- amorphous Ga-Zn-O with Ga:Zn = 5:1, O atom (bonded to 3 Ga; 2.62 Å from the defect) (the higher in coupling of 2 such) at interstitial H (charge -1; as H on metal; nearest metals Ga at 1.6 Å, Ga at 2.6 Å, Ga at 2.7 Å, Ga at 2.8 Å and Zn at 2.9 Å): r²SCAN (remark: such values missed their lab check; a learned potential made the glass; usually not the lowest form at this charge) nuclear quadrupole coupling constant C_Q of ¹⁷O 5.05 MHz, EFG tensor asymmetry 0.18
- amorphous InGaZnO4 of low density (4.75 g/cm³), O atom (neighbours In at 2.08 Å (which has 4 O), In at 2.10 Å (4 O), In at 2.17 Å (5 O); 2.58 Å from the defect) at an O vacancy holding one H (charge +1; as H on metal; the missing O was bonded to 2 In and 1 Ga; nearest metals Ga at 1.7 Å, In at 2.2 Å, In at 2.3 Å, Ga at 3.0 Å and Zn at 3.1 Å): LAK on r2SCAN geometries (remark: such values missed their lab check; a learned potential made the glass) nuclear quadrupole coupling constant C_Q of ¹⁷O 4.91 MHz, EFG tensor asymmetry 0.08
- amorphous In-Zn oxide (In:Zn = 2:1), O atom (bonded to 2 In and 2 Zn; 3.91 Å from the defect) at interstitial H (charge +1; as a hydroxyl; nearest metals Zn at 2.4 Å, In at 2.6 Å, In at 2.8 Å, In at 2.9 Å and In at 3.0 Å): LAK on r2SCAN geometries (remark: such values missed their lab check; a learned potential made the glass; the structure isn't a minimum in HSE06) nuclear quadrupole coupling constant C_Q of ¹⁷O 2.09 MHz
- amorphous In-Zn-O with In:Zn = 1:2, O atom (bonded to 4 Zn; 4.00 Å from the defect) at interstitial H (charge -1; as a hydroxyl; nearest metals In at 2.4 Å, Zn at 2.5 Å, Zn at 2.5 Å, In at 2.6 Å and Zn at 3.4 Å): LAK on r2SCAN geometries (remark: such values missed their lab check; a learned potential made the glass; it may ionize in a larger cell; metals trap two of the electrons, and in HSE06 such forms are almost never as stable as charge +1) nuclear quadrupole coupling constant C_Q of ¹⁷O 2.52 MHz
- non-crystalline In–Ga–Zn oxide with [In]:[Ga]:[Zn] = 2:3:1, O atom (bonded to 2 In and 1 Zn at 1.97 to 2.11 Å), defect-free quenched configuration #7: LAK on r2SCAN geometries (remark: such values missed their lab check; a learned potential made the glass) nuclear quadrupole coupling constant C_Q of ¹⁷O 3.43 MHz
- amorphous In-Zn oxide (In:Zn = 1:5), O atom (bonded to 1 In and 3 Zn; 3.62 Å from the defect) at interstitial H (charge -1; as a hydroxyl; nearest metals Zn at 2.4 Å, Zn at 2.6 Å, Zn at 2.7 Å, Zn at 2.9 Å and Zn at 3.0 Å): HSE06 on r2SCAN geometries (remark: such values missed their lab check; a learned potential made the glass; it may ionize in a larger cell; metals trap two of the electrons, and in HSE06 such forms are almost never as stable as charge +1) nuclear quadrupole coupling constant C_Q of ¹⁷O 3.41 MHz
- amorphous Ga-Zn-O with Ga:Zn = 1:1, O atom (bonded to 1 Ga and 2 Zn; 3.62 Å from the defect) at interstitial H (charge -1; as H on metal; nearest metals Zn at 1.7 Å, Zn at 1.8 Å, Zn at 2.3 Å, Zn at 2.4 Å and Zn at 2.7 Å): r²SCAN (remark: such values missed their lab check; a learned potential made the glass; usually not the lowest form at this charge; includes a lasting rearrangement of the glass) nuclear quadrupole coupling constant C_Q of ¹⁷O 4.72 MHz, EFG tensor asymmetry 0.65
- non-crystalline In–Ga–Zn oxide with [In]:[Ga]:[Zn] = 10:1:1, O atom (bonded to 2 In and 1 Ga; 1.92 Å from the defect) at an O vacancy (charge +2; the missing O was bonded to 3 In and 1 Ga; nearest metals Ga at 2.0 Å, In at 2.3 Å, In at 2.4 Å, In at 2.9 Å and In at 3.5 Å): LAK on r2SCAN geometries (remark: such values missed their lab check; a learned potential made the glass; includes a lasting rearrangement of the glass) nuclear quadrupole coupling constant C_Q of ¹⁷O 5.53 MHz